{"formula": "interface of KTaO3 with SrTiO3 on SrTiO3(001)", "xc": "a dielectric-dependent hybrid with spin–orbit coupling", "remark": "this method failed a lab check: barrier for electrons", "electron barrier from the first layer into the second [eV]": 0.121}
{"formula": "interface of AlGaAs (Al fraction 0.6875) with InGaP (In fraction 0.5) on GaAs(001)", "xc": "HSE06 with spin–orbit coupling", "electron barrier from the first layer into the second [eV]": -0.110, "hole barrier from the first layer into the second [eV]": 0.0963, "calculated first layer's gap [eV]": 1.95, "calculated second layer's gap [eV]": 1.94}
{"formula": "In0.75Al0.25As0.3125P0.125Sb0.5625/Hg0.3125Mg0.6875Te on MgSe0.1875Te0.8125(110)", "xc": "HSE06 with spin–orbit coupling", "remark": "this method failed a lab check: barrier for electrons", "electron barrier from the first layer into the second [eV]": 0.737}
{"formula": "interface of InGaAs (In fraction 0.6875) with In0.1875Al0.8125As0.8125P0.1875 on In0.5Al0.5As(001)", "xc": "HSE06 with spin–orbit coupling", "electron barrier from the first layer into the second [eV]": 0.801, "hole barrier from the first layer into the second [eV]": 0.428, "calculated first layer's gap [eV]": 0.479, "calculated second layer's gap [eV]": 1.71}
{"formula": "In0.25Al0.75As/GaAs on GaAs(001)", "xc": "HSE06 with spin–orbit coupling", "electron barrier from the first layer into the second [eV]": -0.175, "hole barrier from the first layer into the second [eV]": -0.312, "calculated first layer's gap [eV]": 1.79, "calculated second layer's gap [eV]": 1.30}
{"formula": "interface of InGaP (In fraction 0.3125) with Al0.1875Ga0.8125As0.25P0.75 on GaAs(001)", "xc": "HSE06 with spin–orbit coupling", "electron barrier from the first layer into the second [eV]": -0.149, "hole barrier from the first layer into the second [eV]": -0.0909, "calculated first layer's gap [eV]": 1.96, "calculated second layer's gap [eV]": 1.72}
{"formula": "GaAs/In0.3125Al0.25Ga0.4375P on AlAs(001)", "xc": "HSE06 with spin–orbit coupling", "electron barrier from the first layer into the second [eV]": 0.215, "hole barrier from the first layer into the second [eV]": 0.527, "calculated first layer's gap [eV]": 1.27, "calculated second layer's gap [eV]": 2.01}
{"formula": "In0.125Ga0.875Sb/In0.3125Ga0.6875Sb on Al0.125Ga0.875Sb(001)", "xc": "HSE06 with spin–orbit coupling", "electron barrier from the first layer into the second [eV]": -0.0266, "hole barrier from the first layer into the second [eV]": -0.0732, "calculated first layer's gap [eV]": 0.448, "calculated second layer's gap [eV]": 0.348}
{"formula": "AlAs/GaAs on AlAs(001)", "xc": "HSE06 with spin–orbit coupling", "electron barrier from the first layer into the second [eV]": -0.118, "hole barrier from the first layer into the second [eV]": -0.603, "calculated first layer's gap [eV]": 1.99, "calculated second layer's gap [eV]": 1.27, "observed": "the interface of AlAs with GaAs: valence band offset 0.4 eV (in size, (110) face, GaAs grown on AlAs at 580 C, XPS); the interface of GaAs with AlAs: conduction band offset 0.29 eV (AlAs's edge is the higher, 300 K)"}
{"formula": "interface of In0.1875Al0.125Ga0.6875As with Al0.1875Ga0.8125As0.8125P0.1875 on GaAs(001)", "xc": "HSE06 with spin–orbit coupling", "electron barrier from the first layer into the second [eV]": 0.272, "hole barrier from the first layer into the second [eV]": 0.182, "calculated first layer's gap [eV]": 1.23, "calculated second layer's gap [eV]": 1.68}
{"formula": "interface of KTaO3 with Sr0.5Ca0.5Sn0.25Ti0.75O3 on K0.5Ag0.5TaO3(001)", "xc": "a dielectric-dependent hybrid with spin–orbit coupling", "remark": "this method failed a lab check: barrier for electrons", "electron barrier from the first layer into the second [eV]": 0.198}
{"formula": "interface of AlGaAs (Al fraction 0.5) with GaAs on GaAs(001)", "xc": "HSE06 with spin–orbit coupling", "electron barrier from the first layer into the second [eV]": -0.361, "hole barrier from the first layer into the second [eV]": -0.291, "calculated first layer's gap [eV]": 1.96, "calculated second layer's gap [eV]": 1.30, "observed": "the interface of GaAs with Ga0.5Al0.5As: valence band offset 210 meV (GaAs's edge is the higher, deduced from modulation-doped p-channel heterojunction)"}
{"formula": "SrGeO3/Na0.5Ag0.5TaO3 on SrGeO3(001)", "xc": "a dielectric-dependent hybrid with spin–orbit coupling", "remark": "this method failed a lab check: barrier for electrons", "electron barrier from the first layer into the second [eV]": 1.28}
{"formula": "SrHfO3/KTa0.75Nb0.25O3 on KTa0.75Nb0.25O3(001)", "xc": "a dielectric-dependent hybrid with spin–orbit coupling", "remark": "this method failed a lab check: barrier for electrons", "electron barrier from the first layer into the second [eV]": -2.62}
{"formula": "interface of β-(Al0.25Ga0.75)2O3 with β-(Al0.375Ga0.625)2O3 on β-(Al0.375Ga0.625)2O3(001)", "xc": "a dielectric-dependent hybrid with spin–orbit coupling", "electron barrier from the first layer into the second [eV]": 0.237, "calculated first layer's gap [eV]": 5.61, "calculated second layer's gap [eV]": 5.94}
{"formula": "SrSnO3/AgTaO3 on AgTaO3(001)", "xc": "a dielectric-dependent hybrid with spin–orbit coupling", "remark": "this method failed a lab check: barrier for electrons", "electron barrier from the first layer into the second [eV]": -0.114}
{"formula": "interface of ZnSTe (Te fraction 0.625) with MgSe on InP(001)", "xc": "HSE06 with spin–orbit coupling", "electron barrier from the first layer into the second [eV]": 0.192, "hole barrier from the first layer into the second [eV]": 1.48, "calculated first layer's gap [eV]": 1.85, "calculated second layer's gap [eV]": 3.52}
{"formula": "interface of ZnCdSe (Zn fraction 0.375) with Zn0.375Cd0.1875Mg0.4375S0.4375Se0.5625 on InP(001)", "xc": "HSE06 with spin–orbit coupling", "electron barrier from the first layer into the second [eV]": 0.640, "hole barrier from the first layer into the second [eV]": 0.455, "calculated first layer's gap [eV]": 1.62, "calculated second layer's gap [eV]": 2.71}
{"formula": "interface of Sr0.5Pb0.5SnO3 with SrHfO3 on Sr0.5Pb0.5SnO3(001)", "xc": "a dielectric-dependent hybrid with spin–orbit coupling", "remark": "this method failed a lab check: barrier for electrons", "electron barrier from the first layer into the second [eV]": 2.23}
{"formula": "interface of InGaAs (In fraction 0.75) with In0.75Al0.0625Ga0.1875As on In0.75Al0.25As(001)", "xc": "HSE06 with spin–orbit coupling", "electron barrier from the first layer into the second [eV]": 0.0838, "hole barrier from the first layer into the second [eV]": 0.0254, "calculated first layer's gap [eV]": 0.415, "calculated second layer's gap [eV]": 0.525}
{"formula": "In0.625Al0.125Ga0.25P/In0.625Al0.375As on InP(001)", "xc": "HSE06 with spin–orbit coupling", "electron barrier from the first layer into the second [eV]": -0.184, "hole barrier from the first layer into the second [eV]": -0.191, "calculated first layer's gap [eV]": 1.52, "calculated second layer's gap [eV]": 1.15}
{"formula": "interface of AgNb0.75Sb0.25O3 with Ca0.5Pb0.5SnO3 on SrTiO3(001)", "xc": "a dielectric-dependent hybrid with spin–orbit coupling", "remark": "this method failed a lab check: barrier for electrons", "electron barrier from the first layer into the second [eV]": 1.26}
{"formula": "GaAs/Al0.1875Ga0.8125As on GaAs(001)", "xc": "HSE06 with spin–orbit coupling", "electron barrier from the first layer into the second [eV]": 0.119, "hole barrier from the first layer into the second [eV]": 0.111, "calculated first layer's gap [eV]": 1.30, "calculated second layer's gap [eV]": 1.53}
{"formula": "interface of ZnCdSe (Zn fraction 0.6875) with Zn0.8125Cd0.0625Mg0.125Se on Zn0.75Cd0.25Se(001)", "xc": "HSE06 with spin–orbit coupling", "electron barrier from the first layer into the second [eV]": 0.265, "hole barrier from the first layer into the second [eV]": 0.106, "calculated first layer's gap [eV]": 1.91, "calculated second layer's gap [eV]": 2.28}
{"formula": "AlAs0.125Sb0.875/Al0.6875Ga0.3125Sb on Al0.75Ga0.25Sb(001)", "xc": "HSE06 with spin–orbit coupling", "electron barrier from the first layer into the second [eV]": 0.0862, "hole barrier from the first layer into the second [eV]": -0.166, "calculated first layer's gap [eV]": 1.44, "calculated second layer's gap [eV]": 1.36}
{"formula": "interface of GaSb with CdMgSe (Cd fraction 0.8125) on GaSb(110)", "xc": "HSE06 with spin–orbit coupling", "remark": "this method failed a lab check: barrier for electrons", "electron barrier from the first layer into the second [eV]": -0.515}
{"formula": "interface of Al0.6875Ga0.3125As0.375P0.625 with AlGaAs (Al fraction 0.5625) on GaAs(001)", "xc": "HSE06 with spin–orbit coupling", "electron barrier from the first layer into the second [eV]": 0.365, "hole barrier from the first layer into the second [eV]": -0.270, "calculated first layer's gap [eV]": 1.86, "calculated second layer's gap [eV]": 1.96}
{"formula": "interface of GeSn (Sn fraction 0.09375) with Si on Si0.25Ge0.75(001)", "xc": "HSE06 with spin–orbit coupling", "electron barrier from the first layer into the second [eV]": -0.661, "hole barrier from the first layer into the second [eV]": 0.860, "calculated first layer's gap [eV]": 0.428, "calculated second layer's gap [eV]": 0.627}
{"formula": "interface of InAlSb (In fraction 0.3125) with InGaSb (In fraction 0.3125) on In0.3125Ga0.6875Sb(110)", "xc": "HSE06 with spin–orbit coupling", "electron barrier from the first layer into the second [eV]": -0.742, "hole barrier from the first layer into the second [eV]": -0.273, "calculated first layer's gap [eV]": 1.30, "calculated second layer's gap [eV]": 0.285}
{"formula": "interface of InAlP (In fraction 0.3125) with AlP on In0.4375Al0.5625P(001)", "xc": "HSE06 with spin–orbit coupling", "electron barrier from the first layer into the second [eV]": -0.288, "hole barrier from the first layer into the second [eV]": 0.0878, "calculated first layer's gap [eV]": 2.09, "calculated second layer's gap [eV]": 1.89}
{"formula": "In0.875Al0.125P/MgS0.5625Te0.4375 on InP(110)", "xc": "HSE06 with spin–orbit coupling", "remark": "this method failed a lab check: barrier for electrons", "electron barrier from the first layer into the second [eV]": 0.815}
{"formula": "interface of GaSb with InGaAs (In fraction 0.6875) on GaSb(001)", "xc": "HSE06 with spin–orbit coupling", "electron barrier from the first layer into the second [eV]": -0.865, "hole barrier from the first layer into the second [eV]": 0.438, "calculated first layer's gap [eV]": 0.589, "calculated second layer's gap [eV]": 0.163}